First-principles data

r2SCAN run on amorphous-phase InGaZnO₄, 14 O atoms (those within 4 Å of the defect) at an O vacancy (charge +2; the missing O was bonded to 1 In, 1 Ga and 1 Zn; nearest metals In at 2.1 Å, Ga at 2.3 Å, Zn at 2.4 Å, In at 3.0 Å and In at 3.4 Å) (remark: not checked against measurements; a learned potential made the glass; without the cell's charged background, about 0.2 eV higher per unit of positive charge) finished: average initial-state O 1s BE shift vs. the same atoms in the defect-free cell = 0.30 eV
r2SCAN run on amorphous phase of In-Ga-Zn-O with 2:2:1 cation stoichiometry, 98 O atoms, pristine, quenched model 3 (remark: not checked against measurements; a learned potential made the glass) finished: site-averaged O 1s binding energy shift ΔE_B without final-state effects for the 5 atoms with a first coordination shell of 3 In and 1 Zn, relative to the overall O average = 0.06 eV, site-averaged O 1s binding energy shift ΔE_B without final-state effects for the 14 atoms with a first coordination shell of 1 In and 2 Ga, relative to the overall O average = 0.05 eV, average initial-state O 1s XPS chemical shift from the overall mean binding energy for the 9 atoms coordinated to 1 In, 2 Ga and 1 Zn = 0.24 eV, average initial-state O 1s XPS chemical shift from the overall mean binding energy for the 12 atoms coordinated to 1 In, 1 Ga and 1 Zn = -0.13 eV
r2SCAN run on amorphous phase of In-Ga-Zn-O with 4:2:3 cation stoichiometry, 96 O atoms, pristine, quenched model 5 (remark: not checked against measurements; a learned potential made the glass) finished: site-averaged O 1s binding energy shift ΔE_B without final-state effects for the 6 atoms with a first coordination shell of 1 Ga and 2 Zn, relative to the overall O average = -0.23 eV, site-averaged O 1s binding energy shift ΔE_B without final-state effects for the 3 atoms with a first coordination shell of 1 Ga and 3 Zn, relative to the overall O average = 0.38 eV, site-averaged O 1s binding energy shift ΔE_B without final-state effects for the 10 atoms with a first coordination shell of 2 In and 1 Ga, relative to the overall O average = -0.10 eV, average initial-state O 1s XPS chemical shift from the overall mean binding energy for the 7 atoms coordinated to 2 In, 1 Ga and 1 Zn = 0.43 eV, site-averaged O 1s binding energy shift ΔE_B without final-state effects for the 6 atoms with a first coordination shell of 2 In and 1 Zn, relative to the overall O average = -0.55 eV, site-averaged O 1s binding energy shift ΔE_B without final-state effects for the 12 atoms with a first coordination shell of 2 In and 2 Zn, relative to the overall O average = 0.02 eV
r2SCAN run on amorphous phase of In-Ga-Zn-O with 3:1:1 cation stoichiometry, 12 O atoms (those within 4 Å of the defect) at interstitial H (charge -1; as H on metal; nearest metals Ga at 1.6 Å, Ga at 2.1 Å, Ga at 3.1 Å, In at 3.2 Å and In at 3.2 Å) (remark: not checked against measurements; a learned potential made the glass; usually not the lowest form at this charge; without the cell's charged background, about 0.2 eV higher per unit of positive charge) finished: average initial-state O 1s BE shift vs. the same atoms in the defect-free cell = -0.21 eV
r2SCAN run on amorphous-phase Ga₂O₃, 13 O atoms (those within 4 Å of the defect) at an O vacancy (charge +2; the missing O was bonded to 3 Ga; nearest metals Ga at 2.4 Å, Ga at 2.5 Å, Ga at 2.6 Å, Ga at 3.5 Å and Ga at 3.5 Å) (remark: not checked against measurements; a learned potential made the glass; includes a lasting rearrangement of the glass; without the cell's charged background, about 0.2 eV higher per unit of positive charge) finished: average initial-state O 1s BE shift vs. the same atoms in the defect-free cell = 0.13 eV
PBEsol on HSE06 geometries run on amorphous Al2O3 on amorphous Si3N4, model's 2 O atoms bonded to three Al and one Si in the amorphous Al2O3 in a stack (remark: atoms' shifts narrowly missed their lab check; one small model of the interface) finished: site-averaged O 1s XPS binding energy shift from the mean peak position inside the amorphous Al₂O₃ (initial-state approximation) = 0.85 eV, minimum initial-state ΔBE(O 1s) vs. mean line in the a-Al₂O₃ interior = 0.54 eV, highest initial-state O 1s binding energy shift with respect to the average inside the a-Al₂O₃ = 1.16 eV
PBEsol on r2SCAN geometries run on TiN(001)/a-Al₂O₃/TiN(001) MIM structure with 5.2 added oxygen atoms per nm², model's 10 O atoms bonded to one Al and one Ti in the amorphous Al2O3 in a stack (remark: atoms' shifts narrowly missed their lab check; one small model of the interface; the stack has a lower, rebuilt form; the shift's zero is unsure by a few tenths of an eV) finished: average initial-state O 1s binding energy minus the mean value in the amorphous Al₂O₃ layer 3–5.5 Å from the metal = 0.27 eV, lowest oxygen 1s core-level binding-energy shift (initial state) from the average over the amorphous Al₂O₃ region 3 to 5.5 Å from the metal = 0.11 eV, maximum initial-state O 1s binding energy minus the mean value in the amorphous Al₂O₃ layer 3–5.5 Å from the metal = 0.45 eV
PBEsol on HSE06 geometries run on SiO₂/4H-SiC structure with polar interfaces, model's 59 O atoms bonded to two Si in the amorphous SiO2 in a stack (remark: atoms' shifts narrowly missed their lab check; one small model of the interface) finished: site-averaged O 1s XPS binding energy shift from the mean peak position inside the amorphous SiO₂ (initial-state approximation) = 0.06 eV, minimum initial-state ΔBE(O 1s) vs. mean line in the a-SiO₂ interior = -0.27 eV, highest initial-state O 1s binding energy shift with respect to the average inside the a-SiO₂ = 0.53 eV
r2SCAN run on amorphous In-Ga oxide (In:Ga = 1:5), 12 non-hydroxyl O atoms (those within 4 Å of the defect) at interstitial H (charge +1; as a hydroxyl; nearest metals Ga at 2.3 Å, Ga at 2.4 Å, Ga at 2.5 Å, Ga at 2.8 Å and Ga at 3.4 Å) (remark: not checked against measurements; a learned potential made the glass; includes a lasting rearrangement of the glass; without the cell's charged background, about 0.2 eV higher per unit of positive charge) finished: average initial-state O 1s BE shift vs. the same atoms in the defect-free cell = 0.07 eV
r2SCAN run on a-In-Zn-O (cation ratio In:Zn = 1:5), 12 O atoms (those within 4 Å of the defect) at an O vacancy (charge +2; the missing O was bonded to 4 Zn; nearest metals Zn at 1.9 Å, Zn at 2.3 Å, Zn at 2.3 Å, Zn at 2.6 Å and Zn at 3.1 Å) (remark: not checked against measurements; a learned potential made the glass; without the cell's charged background, about 0.2 eV higher per unit of positive charge) finished: average initial-state O 1s BE shift vs. the same atoms in the defect-free cell = 0.14 eV
r2SCAN run on a-In-Zn-O (cation ratio In:Zn = 1:1), 10 O atoms (those within 4 Å of the defect) at interstitial H (charge -1; as H on metal; nearest metals Zn at 1.6 Å, Zn at 1.8 Å, In at 2.6 Å, In at 2.8 Å and Zn at 3.2 Å) (remark: not checked against measurements; a learned potential made the glass; usually not the lowest form at this charge; includes a lasting rearrangement of the glass; without the cell's charged background, about 0.2 eV higher per unit of positive charge) finished: average initial-state O 1s BE shift vs. the same atoms in the defect-free cell = 0.03 eV
r2SCAN run on a-In-Ga-O (cation ratio In:Ga = 2:1), 12 non-hydroxyl O atoms (those within 4 Å of the defect) at interstitial H (charge +1; as a hydroxyl; nearest metals In at 2.6 Å, In at 2.6 Å, In at 2.9 Å, In at 3.2 Å and Ga at 3.4 Å) (remark: not checked against measurements; a learned potential made the glass; without the cell's charged background, about 0.2 eV higher per unit of positive charge) finished: average initial-state O 1s BE shift vs. the same atoms in the defect-free cell = 0.07 eV
PBEsol on HSE06 geometries run on a-Al₂O₃/a-InGaZnO₄ stack, model's 2 O atoms bonded to two In and one Zn in the amorphous InGaZnO4 in a stack (remark: atoms' shifts narrowly missed their lab check; one small model of the interface) finished: site-averaged O 1s XPS binding energy shift from the mean peak position inside the amorphous InGaZnO₄ (initial-state approximation) = -0.27 eV, minimum initial-state ΔBE(O 1s) vs. mean line in the a-InGaZnO₄ interior = -0.29 eV, highest initial-state O 1s binding energy shift with respect to the average inside the a-InGaZnO₄ = -0.25 eV
r2SCAN run on amorphous phase of In-Ga-Zn-O with 10:1:1 cation stoichiometry, 105 O atoms, pristine, quenched model 4 (remark: not checked against measurements; a learned potential made the glass) finished: O 1s XPS binding energy shift from the all-O average (initial-state approximation, mean of the 40 sites coordinated to 4 In) = 0.05 eV
r2SCAN run on amorphous phase of In-Ga-Zn-O with 2:1:3 cation stoichiometry, 90 O atoms, pristine, quenched model 1 (remark: not checked against measurements; a learned potential made the glass) finished: site-averaged O 1s binding energy shift ΔE_B without final-state effects for the 4 atoms with a first coordination shell of 1 Ga and 3 Zn, relative to the overall O average = 0.06 eV, site-averaged O 1s binding energy shift ΔE_B without final-state effects for the 3 atoms with a first coordination shell of 2 In and 1 Ga, relative to the overall O average = -0.25 eV, average initial-state O 1s XPS chemical shift from the overall mean binding energy for the 6 atoms coordinated to 2 In, 1 Ga and 1 Zn = 0.17 eV, site-averaged O 1s binding energy shift ΔE_B without final-state effects for the 4 atoms with a first coordination shell of 2 In and 1 Zn, relative to the overall O average = -0.76 eV, site-averaged O 1s binding energy shift ΔE_B without final-state effects for the 14 atoms with a first coordination shell of 2 In and 2 Zn, relative to the overall O average = 0.02 eV, site-averaged O 1s binding energy shift ΔE_B without final-state effects for the 10 atoms with a first coordination shell of 3 In and 1 Zn, relative to the overall O average = -0.01 eV
r2SCAN run on amorphous phase of In-Ga-Zn-O with 1:3:6 cation stoichiometry, 15 non-hydroxyl O atoms (those within 4 Å of the defect) at an O vacancy holding two H (charge +2; as one H on metal and a hydroxyl; the missing O was bonded to 1 In, 1 Ga and 1 Zn; nearest metals Ga at 2.1 Å, Zn at 2.5 Å, In at 2.7 Å, Zn at 3.3 Å and Ga at 3.5 Å) (remark: not checked against measurements; a learned potential made the glass; without the cell's charged background, about 0.2 eV higher per unit of positive charge) finished: average initial-state O 1s BE shift vs. the same atoms in the defect-free cell = 0.20 eV
r2SCAN run on amorphous In-Ga-Zn oxide (In:Ga:Zn = 2:1:1), 11 non-hydroxyl O atoms (those within 4 Å of the defect) at interstitial H (charge -1; as a hydroxyl; nearest metals Ga at 2.4 Å, Zn at 2.6 Å, Ga at 2.6 Å, Ga at 2.6 Å and In at 2.9 Å) (remark: not checked against measurements; a learned potential made the glass; the structure isn't a minimum in HSE06; metals trap two of the electrons, and in HSE06 such forms are almost never as stable as charge +1; includes a lasting rearrangement of the glass; without the cell's charged background, about 0.2 eV higher per unit of positive charge) finished: average initial-state O 1s BE shift vs. the same atoms in the defect-free cell = -0.08 eV
r2SCAN run on amorphous In-Ga-Zn oxide (In:Ga:Zn = 1:1:2), 11 O atoms (those within 4 Å of the defect) at an O vacancy (charge +2; the missing O was bonded to 1 In and 3 Zn; nearest metals Zn at 2.0 Å, Zn at 2.0 Å, Zn at 2.3 Å, In at 2.4 Å and In at 3.3 Å) (remark: not checked against measurements; a learned potential made the glass; includes a lasting rearrangement of the glass; without the cell's charged background, about 0.2 eV higher per unit of positive charge) finished: average initial-state O 1s BE shift vs. the same atoms in the defect-free cell = 0.32 eV
r2SCAN run on amorphous In-Ga-Zn oxide (In:Ga:Zn = 4:1:1), 11 O atoms (those within 4 Å of the defect) at an O vacancy (charge +2; the missing O was bonded to 1 In, 1 Ga and 2 Zn; nearest metals In at 2.3 Å, Zn at 2.4 Å, Zn at 2.5 Å, Ga at 3.1 Å and Zn at 3.2 Å) (remark: not checked against measurements; a learned potential made the glass; includes a lasting rearrangement of the glass; without the cell's charged background, about 0.2 eV higher per unit of positive charge) finished: average initial-state O 1s BE shift vs. the same atoms in the defect-free cell = 0.12 eV
PBEsol on HSE06 geometries run on interface model of orthorhombic HfO₂(100) on a-SiO₂, model's 7 O atoms bonded to one Hf and one Si in the amorphous SiO2 in a stack (remark: atoms' shifts narrowly missed their lab check; one small model of the interface; includes this model's interface dipole) finished: mean initial-state O 1s binding-energy shift (relative to the mean line inside the orthorhombic HfO2) = -0.78 eV, lowest initial-state O 1s binding-energy shift (relative to the mean line inside the orthorhombic HfO2) = -1.09 eV, highest initial-state O 1s binding-energy shift (relative to the mean line inside the orthorhombic HfO2) = -0.22 eV
r2SCAN run on amorphous In-Ga-Zn oxide (In:Ga:Zn = 2:1:2), 12 O atoms (those within 4 Å of the defect) at an O vacancy holding one H (charge +1; as H on metal; the missing O was bonded to 1 In, 1 Ga and 1 Zn; nearest metals Ga at 1.8 Å, Zn at 1.9 Å, In at 2.2 Å, In at 3.5 Å and Ga at 3.5 Å) (remark: not checked against measurements; a learned potential made the glass; without the cell's charged background, about 0.2 eV higher per unit of positive charge) finished: average initial-state O 1s BE shift vs. the same atoms in the defect-free cell = 0.17 eV
r2SCAN run on amorphous phase of In-Ga-Zn-O with 5:1:6 cation stoichiometry, 14 O atoms (those within 4 Å of the defect) at an O vacancy holding one H (charge +1; as H on metal; the missing O was bonded to 2 In and 2 Zn; nearest metals Zn at 2.0 Å, In at 2.3 Å, Zn at 2.4 Å, In at 2.5 Å and Zn at 2.9 Å) (remark: not checked against measurements; a learned potential made the glass; without the cell's charged background, about 0.2 eV higher per unit of positive charge) finished: average initial-state O 1s BE shift vs. the same atoms in the defect-free cell = 0.20 eV
r2SCAN run on a-In-Zn-O (cation ratio In:Zn = 1:3), 14 O atoms (those within 4 Å of the defect) at an O vacancy (charge 0; the missing O was bonded to 1 In and 3 Zn; nearest metals Zn at 1.7 Å, Zn at 1.9 Å, In at 2.2 Å, Zn at 2.4 Å and Zn at 3.1 Å) (remark: not checked against measurements; a learned potential made the glass; it may ionize in a larger cell) finished: average initial-state O 1s BE shift vs. the same atoms in the defect-free cell = 0.02 eV
r2SCAN run on amorphous In-Ga oxide (In:Ga = 3:1), 12 O atoms (those within 4 Å of the defect) at interstitial H (charge -1; as H on metal; nearest metals In at 1.7 Å, Ga at 2.3 Å, In at 3.0 Å, Ga at 3.2 Å and Ga at 3.2 Å) (remark: not checked against measurements; a learned potential made the glass; the structure isn't a minimum in HSE06; usually not the lowest form at this charge; includes a lasting rearrangement of the glass; without the cell's charged background, about 0.2 eV higher per unit of positive charge) finished: average initial-state O 1s BE shift vs. the same atoms in the defect-free cell = 0.05 eV
r2SCAN run on amorphous-phase In₂O₃, 15 non-hydroxyl O atoms (those within 4 Å of the defect) at an O vacancy holding two H (charge +2; as one H on metal and a hydroxyl; the missing O was bonded to 4 In; nearest metals In at 2.0 Å, In at 2.1 Å, In at 2.7 Å, In at 2.8 Å and In at 3.8 Å) (remark: not checked against measurements; a learned potential made the glass; without the cell's charged background, about 0.2 eV higher per unit of positive charge) finished: average initial-state O 1s BE shift vs. the same atoms in the defect-free cell = 0.18 eV
r2SCAN run on a-Ga-Zn-O (cation ratio Ga:Zn = 1:2), 10 O atoms (those within 4 Å of the defect) at interstitial H (charge -1; as H on metal; nearest metals Zn at 1.6 Å, Zn at 1.6 Å, Zn at 2.6 Å, Zn at 2.8 Å and Zn at 3.5 Å) (remark: not checked against measurements; a learned potential made the glass; usually not the lowest form at this charge; includes a lasting rearrangement of the glass; without the cell's charged background, about 0.2 eV higher per unit of positive charge) finished: average initial-state O 1s BE shift vs. the same atoms in the defect-free cell = -0.20 eV
PBEsol on HSE06 geometries run on ZrO₂/SiO₂/Si(001), model's 2 O atoms bonded to two Si and one Zr in the amorphous SiO2 on the channel's lower face in a stack (remark: atoms' shifts narrowly missed their lab check; one small model of the interface; includes this model's interface dipole) finished: mean O 1s binding energy shift in the initial-state approximation with respect to the average line position within the amorphous SiO₂ on top of the channel = 0.75 eV, min. initial-state O 1s CLS w.r.t. the average BE within a-SiO₂ on the upper channel face = 0.70 eV, maximum initial-state (IS) O 1s core-level binding-energy shift, with zero at the mean line inside the a-SiO₂ film on the top surface of the channel = 0.81 eV
PBEsol on HSE06 geometries run on a-Al₂O₃/a-InGaZn₄O₇ stack, model's 3 O atoms bonded to two Zn, one Al and one Ga in the amorphous InGaZn4O7 in a stack (remark: atoms' shifts narrowly missed their lab check; one small model of the interface) finished: site-averaged O 1s XPS binding energy shift from the mean peak position inside the amorphous InGaZn₄O₇ (initial-state approximation) = 0.04 eV, minimum initial-state ΔBE(O 1s) vs. mean line in the a-InGaZn₄O₇ interior = -0.75 eV, highest initial-state O 1s binding energy shift with respect to the average inside the a-InGaZn₄O₇ = 0.57 eV
r2SCAN run on amorphous phase of In-Ga-Zn-O with 3:1:2 cation stoichiometry, 13 O atoms (those within 4 Å of the defect) at an O vacancy holding one H (charge +1; as H on metal; the missing O was bonded to 2 In, 1 Ga and 1 Zn; nearest metals In at 2.0 Å, In at 2.2 Å, Ga at 2.3 Å, Zn at 2.9 Å and Ga at 3.3 Å) (remark: not checked against measurements; a learned potential made the glass; without the cell's charged background, about 0.2 eV higher per unit of positive charge) finished: average initial-state O 1s BE shift vs. the same atoms in the defect-free cell = -0.20 eV
PBEsol on r2SCAN geometries run on monoclinic HfO₂(001) film with TaC(001) top and bottom electrodes, model's 3 O atoms bonded to three Hf and one Ta in the monoclinic HfO2(001) in a stack (remark: atoms' shifts narrowly missed their lab check; one small model of the interface; the shift's zero is unsure by a few tenths of an eV) finished: site-averaged O 1s core-level binding-energy shift (initial-state approximation, referenced to the mean for monoclinic HfO₂(001) sites 3 to 5.5 Å from the metal) = 0.03 eV, lowest oxygen 1s binding-energy shift excluding final-state screening, referred to the average photoemission line in monoclinic-phase HfO₂(001) between 3 and 5.5 Å from the metal = -0.02 eV, initial-state shift of the oxygen 1s binding energy (highest value, relative to the mean in monoclinic HfO₂(001) at 3–5.5 Å from the metal) = 0.06 eV
PBEsol on r2SCAN geometries run on monoclinic ZrO2(010) between TiN(001) electrodes, model's 48 O atoms bonded to three Zr in the monoclinic ZrO2(010) in a stack (remark: atoms' shifts narrowly missed their lab check; one small model of the interface; the stack has a lower, rebuilt form; the stack's own moments are left out; the shift's zero is unsure by a few tenths of an eV) finished: site-averaged O 1s core-level binding-energy shift (initial-state approximation, referenced to the mean for monoclinic ZrO₂(010) sites 3 to 5.5 Å from the metal) = -0.01 eV, lowest oxygen 1s binding-energy shift excluding final-state screening, referred to the average photoemission line in monoclinic-phase ZrO₂(010) between 3 and 5.5 Å from the metal = -0.33 eV, initial-state shift of the oxygen 1s binding energy (highest value, relative to the mean in monoclinic ZrO₂(010) at 3–5.5 Å from the metal) = 0.29 eV
r2SCAN run on amorphous phase of In-Ga-Zn-O with 2:3:1 cation stoichiometry, 13 O atoms (those within 4 Å of the defect) at an O vacancy holding one H (charge +1; as H on metal; the missing O was bonded to 2 In and 1 Ga; nearest metals Ga at 1.7 Å, In at 2.1 Å, In at 3.3 Å, In at 3.5 Å and Ga at 3.6 Å) (remark: not checked against measurements; a learned potential made the glass; without the cell's charged background, about 0.2 eV higher per unit of positive charge) finished: average initial-state O 1s BE shift vs. the same atoms in the defect-free cell = 0.08 eV